DFT results

Compound; Symmetry; System; Theory; Remark; Result
amorphous In-Ga-Zn-O (In:Ga:Zn = 1:1:2); -; O atom (of those within 4 Å) whose 1s level changes most at an O vacancy (charge +2); LAK with a full core hole on r2SCAN geometries; "such values missed their lab check; a learned potential made the glass; some sites aren't minima in HSE06; most sites include a lasting rearrangement of the glass"; "center of gravity of the O K-edge absorption spectrum between 528 and 548 eV (broadened by 1 eV, calibrated against the measured peak of ZnO, highest of 16 sites) 538.82 eV; 1σ spread of the O K-edge absorption centroid over 16 sites 0.22 eV; mean shift of the O K-edge absorption onset relative to the same atom in the defect-free structure (16 sites) -0.22 eV; displacement of the oxygen K-edge absorption threshold energy from the same atom's defect-free value, minimum over 16 sites -1.12 eV; change in onset energy of an atom's O K-edge absorption on introducing the defect, highest of 16 sites 0.98 eV; variability (1 SD) of the O K-edge absorption threshold shift across 16 sites 0.48 eV"
amorphous In-Zn oxide (In:Zn = 1:1); -; "In atom (neighbours O at 2.15, 2.16, 2.20, 2.25, 2.25 and 2.27 Å; nearest metal Zn at 3.02 Å; 3.97 Å from the defect) at interstitial H (charge 0; as H on metal; nearest metals Zn at 1.6 Å, Zn at 1.9 Å, In at 2.4 Å, Zn at 3.1 Å and Zn at 3.2 Å)"; r2SCAN; "a learned potential made the glass; the structure isn't a minimum in HSE06; this method's Ga and In couplings were 30 to 70% too small in two measured radicals; the isotropic part lacks core polarization; this form is never the stable one in HSE06"; "isotropic hyperfine interaction with the indium-115 nucleus -41.4 MHz; ¹¹⁵In hyperfine interaction along the principal axis of weakest coupling -40.3 MHz; second-strongest principal hyperfine coupling to the indium-115 nucleus -41.6 MHz; principal hyperfine parameter Aii of ¹¹⁵In (largest in magnitude) -42.4 MHz"
gas-phase reaction Si3H8 + HF → SiH(SiH3)2F + H2; -; -; ωB97M(2)//PBE0-D3(BJ); -; ΔH(298 K) of reaction -94.3 kJ/mol
the reaction CH3CH(CH3)NC(CH3)O* + O* → CH3C(CH3)NC(CH3)O* + OH* on Cu(111); -; -; rev-vdW-DF2; not checked against measurements; ΔEr (each adsorbed species calculated separately) 0.29 eV
silicon-I; -; Ge at an interstitial site (Ge_i), M_tot = 1 μ_B at q = +1, M_tot = 0 μ_B at q = 0, metastable state at q = 0; DD-r2SCAN; one charge is never the lowest (negative U); "(0/+) donor level above the valence band 0.78 eV; (0/+) donor level below the conduction band 0.37 eV"
Cl dopant at the O site of amorphous In-Ga-O with cation ratio In:Ga = 1:2; -; Fermi level at the conduction-band minimum, relative to ½Cl2 and ½O2; HSE06 (relaxed in HSE06); "a learned potential made the glass; not checked against measurements; some of its traps are shallow in r2SCAN, and may ionise in a larger cell"; standard deviation of the defect formation energy across sites (q = -1) 0.62 eV
CuAu-ordered GaAlAs2; P-4m2, no. 115; Zr substitutional on Ga (ZrGa), alloy with ordered site occupancies; DD-RSH-CAM; -; "nearest-neighbour Zr–As distance, charge state +1 2.59 Å; off-center displacement of Zr (charge state +1) 0.04 Å; nearest-neighbour Zr–As distance, charge state 0 2.60 Å; off-center displacement of Zr (charge state 0) 0.03 Å; nearest-neighbour Zr–As distance, charge state -1 2.61 Å; off-center displacement of Zr (charge state -1) 0.06 Å"
amorphous In-Ga-Zn-O (In:Ga:Zn = 10:1:1); -; "O atom (bonded to 4 In; 3.39 Å from the defect) (the higher in shift of 2 such) at an O vacancy (charge 0; the missing O was bonded to 3 In; nearest metals In at 1.7 Å, In at 2.1 Å, In at 2.1 Å, In at 3.1 Å and In at 3.6 Å)"; r2SCAN; "not checked against measurements; a learned potential made the glass; with the core hole its sign may differ"; "initial-state O 1s binding energy relative to the average for oxygen in the defect-free film 0.16 eV; O 1s BE shift (initial state only, same atom, defective minus pristine) 0.03 eV"
H2O + Ge(OH)3(NH2) → NH3 + Ge(OH)4 (in water); -; in pure water, 1 M undissociated molecules, continuum solvation only; PBE0-D3(BJ)/SMD//B3LYP-D4; checked against only a few measurements; G(products) − G(reactants) at 25 °C -21.0 kJ/mol
HfV2H4; I41/a; r2SCAN structure; LAK + Boltzmann transport with a constant mean free path; the same calculation in r2SCAN missed its lab check; "ordinary low-field Hall coefficient RH for B ∥ a at 295 K (negative for electrons) 0.752 ×10⁻¹⁰ m³/C; initial slope dρ_H/dB of the ordinary Hall resistivity at 295 K for B ∥ c (negative if electron-like) -3.68 ×10⁻¹⁰ m³/C; ordinary ⟨RH⟩ (295 K, B → 0, orientation average) -0.725 ×10⁻¹⁰ m³/C"
Ti_ad on free-standing ML 2H-MoTe2; -; -; r2SCAN+rVV10; "the same atoms are lower as another defect; such values missed their lab check"; "(-/0) acceptor level above the valence band 1.36 eV; (-/0) acceptor level below the conduction band -0.18 eV; absolute (0/-1) transition level (vacuum level = 0) -3.72 eV"
Si44N62H26 model of a-SiN:H with 20% hydrogen content; -; one NH3 molecule, single-cell bottleneck in a ring containing 8 silicon and 8 nitrogen atoms, center-to-nearest-atom distance 1.26 Å in the pristine glass, closest approach 1.48 Å between H and N; PBE0-D3(BJ) on r2SCAN+rVV10 geometries; "not checked against measurements; the glass is a bond-switching model; for the intact gas, which may also react with the glass"; "permeation activation energy EP (maximum along the most favorable pathway through the glass, measured from the free gas) 1.57 eV; diffusion energy barrier ΔE_diff (top of the easiest pathway through the glass, with the lowest-energy site as zero) 2.75 eV"